First-principles data

We ran DFT-PBEsol on orthorhombic tin zirconium titanium oxide (Sn3Zr2TiO9) in No. 38 and found that its frequency of the lowest Γ-point optical mode (negative values denote imaginary frequencies) is -129.7 cm^-1.

We ran DFT-r2SCAN on cuprite (Cu2O) and found that its frequency of the lowest Γ-point optical mode (negative values denote imaginary frequencies) is 72.04 cm^-1.

When hexagonal tungsten tin sulfide (WSnS4) in No. 187 is calculated with PBE+D3(BJ), the frequency of the lowest Γ-point optical mode (negative values denote imaginary frequencies) is 31.97 cm^-1.

When WZ GaAs (ε_[0001] = +3.6%, uniaxial) is calculated with Tersoff (force field), the frequency of the lowest Γ-point optical mode (negative values denote imaginary frequencies) is 88.24 cm^-1.

We ran SevenNet-l3i5 (machine-learned potential) on rhombohedral ordered GaP0.2As0.6Sb0.2 in No. 160 and found that its frequency of the lowest Γ-point optical mode (negative values denote imaginary frequencies) is 38.36 cm^-1.

We ran MACE-MPA-0 (machine-learned potential) on RuAl2 in I4/mmm (-1.5% uniaxial strain along [100]) and found that its frequency of the lowest Γ-point optical mode (negative values denote imaginary frequencies) is 231.1 cm^-1.

When tetragonal CSi5 in No. 119 is calculated with GFN1-xTB (tight binding), the frequency of the lowest Γ-point optical mode (negative values denote imaginary frequencies) is 131.2 cm^-1.

We ran SevenNet-0 (machine-learned potential) on trigonal Yb-Mg-Bi compound YbMg2Bi2 in No. 164 (under biaxial strain of +1.2% in the (0001) plane) and found that its frequency of the lowest Γ-point optical mode (negative values denote imaginary frequencies) is 46.72 cm^-1.

We ran DFT-PBEsol on SnSi2C3 in Cmc21 and found that its frequency of the lowest Γ-point optical mode (negative values denote imaginary frequencies) is 140.9 cm^-1, its relative permittivity εr (electronic contribution, averaged over directions) is 8.210 and its polarization-averaged long-wavelength refractive index is 2.865.

We ran PET-OMat-S (machine-learned potential) on trigonal Ca-Mg-Bi compound CaMg2Bi2 in No. 164 (ε_[1-100] = -0.5%, uniaxial) and found that its frequency of the lowest Γ-point optical mode (negative values denote imaginary frequencies) is 52.43 cm^-1.

We ran MACE-MPA-0 (machine-learned potential) on Pb6O in P-31c and found that its frequency of the lowest Γ-point optical mode (negative values denote imaginary frequencies) is -96.22 cm^-1.

When anatase (TiO2) (ε_[110] = +1%, uniaxial) is calculated with GFN1-xTB (tight binding), the frequency of the lowest Γ-point optical mode (negative values denote imaginary frequencies) is -55.55 cm^-1.